gas-phase reaction Ru(tmm)(CO)3 → Ru(tmm)(CO)2 + CO, tmm: trimethylenemethane by a collision-limit estimate on ωB97M(2)//PBE0-D3(BJ) with Lindemann falloff (remark: not checked against measurements) -> log10 of an upper bound on the rate constant in s⁻¹ (300 °C, in 100 Pa of N2) 1.1